Calculated properties

W_Ga with added H near the a-Al2O3/a-InGa3Zn2O8 interface, 0.6 Å into the a-InGa3Zn2O8 from interface 1 / TASK (remark: one site in one model; a metastable level in HSE06; the glass itself may hold the carrier; the same calculation in HSE06 missed its lab check) / E_t − E_v (+2/+1), a-InGa3Zn2O8 2.69 eV
O vacancy in the vicinity of the a-InGa3Zn2O8/a-HfO2 interface, 2.0 Å into the a-HfO2 from interface 1 / HISS (remark: one site in one model; one charge is only metastable; includes a wider rearrangement of the stack; a lower structure may be missing; the same calculation in HSE06 missed its lab check) / E_t − E_v (+2/+1), a-InGa3Zn2O8 5.98 eV / E_t − E_v (+2/0), a-InGa3Zn2O8 5.39 eV